DFT results

Crystal & Space group & System & Theory & Remark & Result \\
\hline
Ca3Pd2Au7 & C2/m & Na substituting for Ca (20-fold site), 1 in 9 & GGA-PBEsol & - & electronic density of states near the Fermi level (within about 0.4 eV) 0.364 states/eV per atom \\
BaGa & P63/mmc & (11-20) surface, 16.8 Å film & HSEsol & doubtful: it includes the strain energy of another functional's geometry & surface formation energy 0.59 J m-2 \\